First-principles data

crystal  theory  calculated energy gap of PtTeS [eV]  calculated energy gap of PtTeSe [eV]
PtTeSe/PtTeS bilayer  HSE06 with r²SCAN's spin-orbit shift  1.23  1.13